First-principles data

Task: estimate the PBEsol result for a Zn atom occupying an Al lattice site in orthorhombic aluminum oxide (Al$_{2}$O$_{3}$) (Pbcn, no. 60) (1 out of 16) (remark: doubtful: the cell isn't fully relaxed).
Answer: total spin moment m$_{s}$ of the cell 1 Bohr magnetons and max. atomic spin moment m$_{s}$ 0.158 Bohr magnetons